Calculated properties

- GaIn$_3$P$_2$Sb$_2$(11$\bar{2}$0) surface (R3m), 10.8 Å thick: DFT-PBEsol ionization energy 4.8 eV